DFT results

According to DFT (r2SCAN), ZrNb2Ti3Ge2Si [Amm2] (-2.4% biaxial strain in the (010) plane) has an electronic DOS in a window of about ±0.2 eV centered on the Fermi energy of 0.333 states/eV per atom, a total energy per atom referenced to zero strain of 19.46 meV per atom and an average in-plane stress (σ_xx + σ_yy)/2 (tensile > 0) of -7.875 GPa.
According to MS-PBEl, Co4AuSn5 [P4/mmm] (on the lattice of Co4AuGa5) has an electronic DOS in a window of about ±0.2 eV centered on the Fermi energy of 0.496 states/eV per atom, a spin polarization P close to the Fermi level of -41.19 % and a largest single-site spin moment (m_max) of 0.663 μ_B.
At the WC level, Ti3Au5 [P4/mmm] shows an electronic DOS in a window of about ±0.2 eV centered on the Fermi energy of 0.865 states/eV per atom, a spin polarization P close to the Fermi level of 12.64 % and a largest single-site spin moment (m_max) of 0.306 μ_B.
At the PBEsol+SOC level, CaCrRh2 [P4/mmm] (pressure: 3 GPa) shows an electronic DOS in a window of about ±0.2 eV centered on the Fermi energy of 0.802 states/eV per atom, a largest single-site spin moment (m_max) of 1.867 μ_B and a largest single-atom μ_orb (magnitude) of 0.026 μ_B.
At the hybrid DFT (HSE06) level, YSn3 [Pm-3m] (on the lattice of USn3) shows an electronic DOS in a window of about ±0.2 eV centered on the Fermi energy of 0.415 states/eV per atom and a mean magnitude of the group velocity on the Fermi surface of 7.977 10⁵ m/s.
At the DFT (r2SCAN) level, ordered GaAs0.8Sb0.2 [R-3m] (remark: doubtful) shows an electronic DOS in a window of about ±0.2 eV centered on the Fermi energy of 0.486 states/eV per atom.
At the WC level, Fe2Au6Li [C2/m] (cell parameters taken from Fe2Au6Cu) shows an electronic DOS in a window of about ±0.2 eV centered on the Fermi energy of 0.796 states/eV per atom, a spin polarization P close to the Fermi level of -66.15 % and a largest single-site spin moment (m_max) of 3.081 μ_B.
According to DFT (PBEsol), CrNiAl2 [P4/mmm] has an electronic DOS in a window of about ±0.2 eV centered on the Fermi energy of 0.606 states/eV per atom, a mean magnitude of the group velocity on the Fermi surface of 3.532 10⁵ m/s, a spin polarization P close to the Fermi level of 18.69 %, a shear modulus (VRH average) of 79.38 GPa, a polycrystalline Young's modulus (Hill) of 202.4 GPa and an elastic stiffness c11 of 203.4 GPa.
According to HISS, UCo4Sn [F-43m] (ε_[111] = +1.5%, uniaxial) has an electronic DOS in a window of about ±0.2 eV centered on the Fermi energy of 0.473 states/eV per atom, a total energy per atom referenced to zero strain of 2.170 meV per atom and a uniaxial stress (tension positive) of 3.449 GPa.
According to DFT (r2SCAN), Sc3RuIr2Al3 [P-62m] (uniaxially strained by -3.6% along [0001], zero transverse strain) has an electronic DOS in a window of about ±0.2 eV centered on the Fermi energy of 0.738 states/eV per atom, a total energy per atom referenced to zero strain of 12.65 meV per atom and a uniaxial stress (tension positive) of -6.915 GPa.
At the DFT (r2SCAN) level, Co2C [Pnnm] (uniaxially strained by +1.6% along [001], zero transverse strain) shows an electronic DOS in a window of about ±0.2 eV centered on the Fermi energy of 0.914 states/eV per atom, a total energy per atom referenced to zero strain of 3.265 meV per atom and a uniaxial stress (tension positive) of 7.134 GPa.
According to DFT (r2SCAN), V6WNb [P4/mmm] has an electronic DOS in a window of about ±0.2 eV centered on the Fermi energy of 1.581 states/eV per atom.